Calculated properties

Formula & Space group & Case & Theory & Remark & Result & experiment \\
\hline
anatase-type ZrO$_2$ & - & - & AM05 & doubtful: it includes the strain energy of another functional's geometry & formation energy -3.44 eV per atom & ZrO2 (monoclinic, P21/c): formation enthalpy -261.5 kcal/mol (298 K) \\
NiCoSi$_4$ & Fddd, #70 & $\mathrm{v_{Ni}}$[0], 24-atom simulation cell & GGA-PBE & - & mean outward shift of the defect site's first shell of neighbours -0.095 Å; largest shift of a host atom 0.112 Å & - \\
C49 HfGe$_2$ & - & (001) surface, 3.8 Å thick film & GGA-PBEsol & - & density of states within about 0.2 eV of the Fermi level 0.774 states/eV per atom & - \\
poitevinite (H$_2$CuSO$_5$) & - & $\mathrm{N_{O}}$ (site 2 of 5), 10% N substitution & PBE+D3(BJ) & - & lattice constant a 4.971 Å; lattice constant b 5.251 Å; lattice constant c 7.687 Å; mean distance from the doped site to its 2 nearest neighbours 1.555 Å; change in volume per atom -0.470 % & - \\